First-principles data

bare TiN(100), reaction HfCl4 → HfCl3* + Cl* (dissociative adsorption), 1.16 nm² cell by r2SCAN+rVV10 (remark: this method missed its lab check on barriers; its electronic state is in doubt) -> surface reaction barrier from the adsorbed reactant, E_act 1.63 eV, ΔE‡ measured from the infinitely separated reactants -2.05 eV, barrier for the reverse reaction 0.09 eV
hafnon (HfSiO4), (H_i + V_Hf) complex, charge -3, atom: O with 1 H at 0.98 Å, 1 Si at 1.64 Å and 1 Hf at 2.25 Å, 1.0 Å from the defect by HSE06 ΔSCF on r2SCAN geometries (remark: such values missed their lab check) -> O 1s core-level binding energy shift from the defect-free crystal 0.92 eV
near-interface oxygen vacancy in a-HfO2/a-In3GaZn2O8, 0.5 Å into the amorphous In3GaZn2O8 from interface 2, total charge 0, reaction: the O vacancy + H2 → 2 H on its cations by r2SCAN (remark: one path at one site in one model; may include a change elsewhere in the stack; a lower spin state wasn't relaxed; not checked against measurements) -> reverse energy barrier 1.08 eV
Ga vacancy with added 2 H near the interface of amorphous SiO2 on amorphous InGaZnO4, 2.6 Å from interface 1 on the amorphous InGaZnO4 side by r2SCAN (remark: one site in one model; the defect moves or rebonds away from this site; includes a wider rearrangement of the stack; not checked against measurements) -> Eb relative to 2 free H atoms (positive if bound), at fixed charge q = +2 8.80 eV, Eb relative to 2 free H atoms (positive if bound), EF at the VBM of a-InGaZnO4 9.68 eV
gas-phase dissociation IrCp(C2H4)(CO) → Ir(C2H4)(CO) + Cp by PBE0-D3(BJ)//ωB97X-D3(BJ) (remark: not checked against measurements) -> bond cleavage energy at 0 K 4.16 eV
SiO2 on Si(001) (model 2), Si atom (bonded to 1 H at 1.49 Å, 1 O at 1.64 Å and 2 Si at 2.32 to 2.47 Å; bonded to the added H; 1.5 Å into the Si from the interface) at interstitial H (charge 0; spin moment 1 μB; 1.9 Å into the Si from the interface) in a stack by PBEsol ΔSCF on HSE06 geometries (remark: atoms' shifts narrowly missed their lab check; one small model of the interface; the frozen core made Si's shifts 12% too large in test molecules) -> initial-state contribution to the Si 2p core-level shift relative to the mean line position inside the defect-free Si 0.56 eV, Si 2p final-state shift, referenced to the mean peak position in the interior of the pristine Si 0.38 eV
amorphous Ga2O3, Ga atom (bonded to 5 O at 1.88 to 2.01 Å) (the highest in coupling of 3 such), quenched structure 3, no defects by LAK on r2SCAN geometries (remark: such values missed their lab check; a learned potential made the glass) -> C_Q (e²qQ/h) of ⁷¹Ga 19.1 MHz
HfO2 (Pca21), F on O's site next to interstitial H, in its lowest form at each charge by r2SCAN (remark: not checked against measurements) -> relaxation volume at charge -2, Fermi level at the top of the valence band 7.3 Å³, relaxation volume in charge state -2 with the Fermi level at the conduction band minimum 3.8 Å³, linear strain dependence of the formation energy under in-plane biaxial tension on (001), defect charge -2, Fermi level pinned at the valence band edge -48 meV/%, linear coefficient of E_f(ε) for uniaxial stress in the [100] direction, ε > 0 in tension, charge state -2, εF at the VBM 32 meV/%
ruthenium incorporated on the silicon sublattice at the [1-10]-axis (112) symmetric tilt grain boundary of C11b-phase MoSi2, solute coverage 1.22 atoms/nm² by r2SCAN (remark: not checked against measurements) -> segregation energy from the same sort of site in bulk MoSi2 (negative if bound) at the most stable site -2.69 eV
5-atom Ni cluster on the Ru(0001) surface, lowest-energy isomer identified, without surface reaction by r2SCAN+rVV10 (remark: this method missed its lab check; the program warned about an electronic state) -> energy gain per atom on clustering of isolated adatoms (positive if clustering is favorable) 0.37 eV, energy cost of splitting off one atom as an isolated adatom 0.71 eV, formation energy per metal atom (reference: bulk metal) 0.43 eV, per-atom atomisation energy of the adsorbed cluster into gas-phase atoms, leaving the clean slab 4.42 eV, E_frag (3 + 2 atoms, fragments adsorbed) 0.87 eV
one H2 molecule on free-standing monolayer h-BN with a four-atom hole (one N and its three neighbours) whose 6 rim atoms each carry one H by RPBE-D3(0) on r2SCAN+rVV10 geometries (remark: r2SCAN+rVV10 missed its lab check on the few such cases measured; partly strain, at r2SCAN+rVV10's lattice constant) -> ΔE (free gas → permeation TS) 0.39 eV, Ea for membrane permeation (from the physisorbed state) 0.47 eV
cubic diamond (C), (H_i + V_C) complex, charge -2, spin 1/2, about Cs symmetry, nucleus: C with 3 C at 1.48 to 1.51 Å, with the most spin, mean of 2 alike by r2SCAN on HSE06 geometries -> net spin within the atom's Voronoi cell 0.366 electrons
Al1 N1, point defect Sn_Al, defects of charge +1 at 1×10²⁰ cm⁻³, 300 K, single-mode relaxation time approximation, no scattering by free electrons or holes by HSE06 (partly with r2SCAN force constants) + T-matrix and Boltzmann transport (remark: the same calculation in r2SCAN missed its lab check on dopants that give free carriers; the defect's scattering is probably a little low) -> phonon frequency at 50% thermal conductivity accumulation 6.2 THz, phonon mean-free-path threshold below which 50% of heat conduction occurs 76 nm
tetragonal Al3 Ti1 (I4/mmm, No. 139), boron trapped by the aluminum vacancy, most favorable of the nonequivalent Al sites, B surrounded by 4 Ti and 8 Al, counting the cost of creating the vacancy, B supplied by B2H6 with H2 evolution, Al chemical potential from its elemental phase by r2SCAN (remark: not checked against measurements) -> energy of solution ΔE_sol (ZPE not included) 1.85 eV, dissolution energy including zero-point vibrational energy 1.46 eV
interstitially incorporated Al in amorphous SnO2, midgap Fermi level by DD-PBE0 on r2SCAN geometries (remark: not checked against measurements; a learned potential made the glass) -> thermodynamically stable charge state 3 e
P(OMe)3 adsorbed on hydroxylated α-Al2O3(0001), with 15.3 bridging OH per nm², coverage 0.73 per nm², intact by r2SCAN+rVV10 -> shortest O-H···O hydrogen bond length, from surface H to acceptor O 1.86 Å, largest C-O bond length change upon adsorption 0.011 Å